Computed values

DFT (r2SCAN) gives a Si vacancy plus 3 H atoms near the interface of Si3N4 on an Si(001) substrate (z = 1.2 Å into Si, with z = 0 at interface 1) (remark: one site in one model; includes a wider rearrangement of the stack; the carrier is trapped on other atoms nearby; not checked against measurements) a binding energy (positive if bound) relative to 3 separate atoms of interstitial H 8.5 Å into the Si (Fermi level at mid-gap of Si) of 5.21 eV and a binding energy (positive if bound) relative to 3 separate atoms of interstitial H 8.5 Å into the Si (Fermi level at the CBM of Si) of 5.30 eV.
hybrid DFT (HSE06) predicts that In on P's site in zinc-blende InP (space group F-43m) (charge 0, spin 1, about C3v symmetry, nucleus: In with 4 P at 2.54 to 2.56 Å, 6.56 Å from the atom with the most spin, mean of 3 alike) has a net spin on the atom (in its Voronoi cell) of 0.007 electrons, a net s spin on the atom (in its PAW sphere) of 0.001 electrons, a net p spin on the atom (in its PAW sphere) of 0.006 electrons and a net d spin on the atom (in its PAW sphere) of 0.002 electrons.
ωB97M-V/SMD//B3LYP-D4 with no outer waters predicts that the neutral complex [CuF3(H2O)3] in water (geometry: octahedral, multiplicity: 3) has a HOMO energy of -11.883 eV, a LUMO energy (may be a diffuse state) of -2.628 eV, a continuum solvation energy of -164.5 kJ/mol and a dipole moment of 11.04 D.
r2SCAN+rVV10 predicts that polar orthorhombic (Pca21) HfO2 with Sr on 3.12% of the cation sites and Ta on 6.25% of the cation sites (stress-free, one quasi-random Hf29Ta2SrO64 cell) has a mean Born effective charge of Ta of 6.19 e, a mean Born effective charge of Hf of 5.22 e, a mean Born effective charge of Sr of 2.64 e and a mean Born effective charge of O of -2.60 e.
HSE06-D3(BJ)//r2SCAN+rVV10 gives the etch step (*Ge)2(*GeH)Ge• + CCl4(g) → (*Ge)2(*GeH)GeCl + CCl3(g) (the dangling bond taking Cl from CCl4) on (100) germanium with a 2×1 dimer reconstruction and every dimer atom singly H-terminated (simulation box with 1.28 nm² in-plane area) (remark: this method missed its lab check on barriers; semilocal DFT tends to lower or remove radicals' barriers) an activation barrier (from the adsorbed state) of 0.08 eV, a transition-state energy (relative to the separated reactants) of -0.30 eV, a reverse barrier (from the adsorbed products) of 0.94 eV and an overall barrier (largest rise from any state to a later one, desorption included) of 0.28 eV.
HSE06 ΔSCF on r2SCAN+rVV10 geometries predicts that a surface O atom (bonded to H and Hf, and to Hf of the adsorbate; 0.8 Å above the adsorbate-free surface's top heavy atom) beside the adsorbed product of the step O-H* + (O)2Hf(NEtMe)2* → (O)3Hf(NEtMe)* + HNEtMe (earlier: Hf(NEtMe)4 binds at O-H and loses NEtMe as HNEtMe, then the grafted group loses NEtMe as HNEtMe to another O-H) on hydroxylated monoclinic HfO2(001) surface (7.6 bridging OH/nm²) (0.95 nm⁻² coverage) (remark: its lab check passed, but had no case like this; the product may have lower forms) has a core-level O 1s binding energy (from the vacuum level of the adsorbate-free surface, calibrated to one measured line) of 537.07 eV and a core-level O 1s binding-energy shift (relative to the substrate's own line) of 1.75 eV.
RPBE//rev-vdW-DF2 predicts that the elementary step Al(CH3)2Cl* → Al(CH3)Cl* + CH3* over the Al/Co termination of CoAl(110) after deposition of 14.3 Al atoms per nm² (slab area 0.91 × 10⁻¹⁴ cm² per cell) has an energy of the transition state relative to the gas-phase reactant of -0.91 eV.
transition-state theory with Eckart tunneling on CCSD(T)//ωB97X-D3(BJ) predicts that the gas-phase conversion of RuOF4 to RuOBrF3 via protonolysis by HBr with release of HF (remark: the same calculation in ωB97M-V missed its lab check on rates; part of the path wasn't followed, so the barrier may be higher; its basis overbinds saddles with such heavy atoms, so the barrier is probably too low) has a log10 of the rate constant in cm³ molecule⁻¹ s⁻¹ (100 °C, high-pressure limit) of -18.0, a log10 of the rate constant in cm³ molecule⁻¹ s⁻¹ (200 °C, high-pressure limit) of -16.9, a log10 of the rate constant in cm³ molecule⁻¹ s⁻¹ (300 °C, high-pressure limit) of -16.2 and a log10 of the rate constant in cm³ molecule⁻¹ s⁻¹ (400 °C, high-pressure limit) of -15.6.
r2SCAN+rVV10 on rescaled rev-vdW-DF2 geometries gives near-surface N diffusion into the Al-terminated Al3Ta(110) slab (most weakly bound N adatom at a coverage of 4.3 atoms/nm² (3 per cell), the rest remaining adsorbed, from its most stable surface site to its most stable subsurface site within 2.15 Å of the surface) (remark: not checked against measurements) an overall barrier (without zero-point energy) of 1.25 eV.
DFT (PBEsol) predicts that the band of the Ge-B stretch of BH2 bonded to two Ge (the higher in wavenumber of 2 such; one mode per cell) at the reacting site after the step BH3(g) → BH2* + H* (at the two atoms of one dimer (bare Ge and bare Ge)) on clean Si(001)-(2×1) surface (computational cell 2.4 nm² in area) (remark: not checked against measurements; the product may have lower forms) has an infrared intensity (per cell, field normal to the surface) of 0.4 km/mol.
DFT (r2SCAN) gives N_P-H_i in gallium phosphide (charge 0, C3v symmetry, atom: the defect's N, with 1 H and 3 Ga as neighbours) an on-site force constant (stiffest axis, with all other atoms held) of 35.4 eV/Å², an on-site force constant (middle axis, with all other atoms held) of 12.8 eV/Å² and an on-site force constant (softest axis, with all other atoms held) of 12.8 eV/Å².
r2SCAN + T-matrix predicts that the Cu_C defect in 4H-silicon carbide (space group P63mc) (neutral defect at the carbon k site in 4H, 3 unpaired spins) (remark: not checked against measurements; leaves out scattering by the defect's spin or reorientation) has a lowest resonant phonon-scattering frequency (sharp or broad, from the scattering phase shifts) of 4.2 THz.
DFT (r2SCAN) predicts that a Ga atom (bonded to 4 O; 2.85 Å from the defect) at interstitial H (charge +1; as a hydroxyl; nearest metals Ga at 2.4 Å, In at 2.8 Å, Ga at 2.8 Å, Ga at 3.0 Å and In at 3.1 Å) in amorphous In-Ga-Zn-O (In:Ga:Zn = 1:4:1) (remark: not checked against measurements; a learned potential made the glass; without the cell's charged background, about 0.2 eV higher per unit of positive charge; with the core hole its sign may differ) has an initial-state Ga 1s binding-energy shift (relative to its element's mean in the defect-free film) of 0.22 eV and an initial-state Ga 1s binding-energy shift (relative to the same atom without the defect) of 0.16 eV.
r2SCAN+rVV10//rev-vdW-DF2 predicts that Ta(CH3O)4(NH) adsorbed on N-terminated ε-TaN(10-11) (remark: the same calculation in rev-vdW-DF2 missed its lab check) has a formation energy (against Ta(s), CH4(g), H2O(g), NH3(g) and H2(g)) of -3.68 eV.
RPBE ΔSCF on r2SCAN+rVV10 geometries gives an S atom (bonded to C, and to Si and Ti of the surface) of intact adsorbed COS on clean C54-TiSi2(001) (0.64 nm⁻² coverage) (remark: its lab check passed, but had no case like this; the thin slab distorts; the surface is metastable, as it has a lower form; partly dissociated, with a bond stretched by over 18%) a core-level S 2p3/2 binding energy (from the Fermi level, calibrated to one measured line) of 162.24 eV.
PBEsol on r2SCAN+rVV10 geometries gives K/Ta co-doped perovskite CaTiO3 (2 K_Ca + 2 Ta_Ti per 8 f.u.) (Cc (No. 9), one stress-free SQS cell, pseudocubic setting with a ≤ b ≤ c) (remark: not checked against measurements) a mean Born effective charge of K along a of 1.19 e, a mean Born effective charge of K along b of 1.19 e, a mean Born effective charge of K along c of 1.15 e, a mean Born effective charge of Ca along a of 2.47 e, a mean Born effective charge of Ca along b of 2.47 e and a mean Born effective charge of Ca along c of 2.55 e.
rev-vdW-DF2//r2SCAN+rVV10 predicts that the etch step CH2F2(g) → CH2F (on 1 As) + F (on 1 In) (CH2F2 breaking its C-F bond) on bare InAs(110) (1.57 nm² cell) (remark: not checked against measurements) has an activation barrier (from the adsorbed state) of 0.88 eV, a transition-state energy (relative to the separated reactants) of 0.59 eV, a reverse barrier of 1.24 eV and an overall barrier (largest rise from any state to a later one) of 0.88 eV.
ωB97M-V//ωB97X-D3(BJ) predicts that the abstraction Ta(CH3O)5(g) + CH3(g) → Ta(CH3O)4(HCHO)(g) + CH4(g) (remark: this method missed its lab check on activation energies) has an activation enthalpy at 298 K (from separated reactants, doublet path) of 38.3 kJ/mol.
DFT (r2SCAN) predicts that the Sb_i defect in baddeleyite (zirconium dioxide) (lowest-energy structure on the migration pathway) (remark: a rival form or path lies close; not checked against measurements) has a lowest principal value of the elastic dipole (positive if it expands the crystal) (charge -1, Fermi level at the valence band top) of 23.1 eV, a middle principal value of the elastic dipole (positive if it expands the crystal) (charge -1, Fermi level at the valence band top) of 28.1 eV and a highest principal value of the elastic dipole (positive if it expands the crystal) (charge -1, Fermi level at the valence band top) of 30.4 eV.
hybrid DFT (HSE06) gives V_O+F near the interface of the Hf0.5Zr0.5O2/SiO2/Si(001) stack (0.1 Å into amorphous Hf0.5Zr0.5O2 from interface 2 = first SiO2/Hf0.5Zr0.5O2 boundary) (remark: one site in one model; the defect moves or rebonds away from this site; includes a wider rearrangement of the stack; a lower state of another sort isn't counted; a lower structure may be missing; not checked against measurements) a binding energy (positive if bound) relative to a free F atom (Fermi level at the VBM of Si) of 4.79 eV and a binding energy (positive if bound) relative to a free F atom (Fermi level at mid-gap of Si) of 5.35 eV.
HISS predicts that a Ge vacancy with added 3 H near the interface of pseudomorphic Si0.5Ge0.5 on Si(001) (within Si0.5Ge0.5, 3.5 Å from interface no. 1) (remark: one site in one model; shallow levels aren't counted) has a stable charge with the Fermi level at the VBM of Si0.5Ge0.5 of 0.00 e and a stable charge with the Fermi level at the CBM of Si0.5Ge0.5 of -1 e.
r2SCAN+rVV10 gives Mg and Sn co-doped wurtzite AlN (16.7% and 16.7% of cation sites, respectively) (zero external stress, single Al32Mg8Sn8N48 SQS cell, concerted ferroelectric switching via layered hexagonal geometry) (remark: not checked against measurements) a switching barrier of 221.3 meV per formula unit, an energy of the reversed state relative to the start, with the dopants left in place of -6.7 meV per formula unit and a spontaneous polarization (half the charge switched along c) of 126.6 μC/cm².
harmonic transition-state theory on optB88-vdW//rev-vdW-DF2 predicts that the reaction N2H4* → 2 NH2* on Ru(10-15) precovered with 1.8 PhEt per nm² (1.69 nm² cell, PhEt: ethylbenzene) (remark: the same calculation in rev-vdW-DF2 missed its lab check on clean surfaces' barriers) has a log10 of the forward rate constant in s⁻¹ (200 °C) of 10.8, a log10 of the forward rate constant in s⁻¹ (300 °C) of 11.2, a log10 of the forward rate constant in s⁻¹ (400 °C) of 11.6 and a log10 of the backward rate constant in s⁻¹ (300 °C, per site at unit coverages) of -12.9.
TASK on r2SCAN+rVV10 geometries predicts that a wurtzite-phase Al0.67Sc0.33N(0001) layer between two molybdenum (110) contacts held at the same potential (8 cation planes thick, ordered alloy with zigzag chains of the rarer cation, bcc Mo strained to fit the film, single domain, with Ti in place of the metal of the electrode's first plane at its top interface, polarized toward the top interface) (remark: the same calculation in HSE06 missed its lab check; an interface reacted) has an electron barrier (interface that the polarization points away from) of 1.39 eV, an electron barrier (interface that the polarization points toward) of 1.14 eV, a hole barrier (interface that the polarization points away from) of 2.55 eV and a hole barrier (interface that the polarization points toward) of 2.80 eV.